DFT results

- hydroxylated monoclinic HfO2(-111) surface (2.3 terminal OH/nm², 2.3 bridging OH/nm²), surface Hf atom (bonded to 7 O and H; 2.0 Å below the adsorbate-free surface's top heavy atom) beside intact adsorbed SiH3(NMe2), coverage 0.76 × 10¹⁴ cm⁻²: PBEsol ΔSCF on r²SCAN+rVV10 geometries (remark: its lab check passed, but had no case like this; its calibration, in a metal, may not carry over; less sure for a transition metal in a compound) core-level Hf 4f7/2 binding energy (from the vacuum level of the adsorbate-free surface, calibrated to one measured line) 21.06 eV